orthorhombic Ga6PSb5 in Pmm2, neutral interstitial P (P_i), vs. pure elements, 24 atoms/cell
functional: r2SCAN+D4
defect formation energy: 1.88 eV